First-principles data

Crystal & Space group & Case & Functional & Result \\
\hline
triclinic CaRuO$_4$ & P$\bar{1}$ & - & r2SCAN meta-GGA & frequency of the highest phonon mode 855 cm⁻¹; phonon band center 357 cm⁻¹; Debye temperature Θ$_D$ based on the mean phonon frequency ⟨ω⟩ 685 K; widest gap in the phonon density of states 240 cm⁻¹; zero-point energy 66.4 meV/atom; mass-specific isochoric heat capacity at 298 K 0.559 kJ/(kg K) \\
Cd4SiS6 & Cc & holes & r2SCAN + SOC & Seebeck coefficient S at T = 600 K and doping concentration 1e+18 cm⁻³ 710 uV/K; Seebeck coefficient S at T = 600 K and doping concentration 1e+19 cm⁻³ 512 uV/K; Seebeck coefficient S at T = 600 K and doping concentration 1e+20 cm⁻³ 317 uV/K; Seebeck coefficient S at T = 600 K and doping concentration 1e+21 cm⁻³ 145 uV/K \\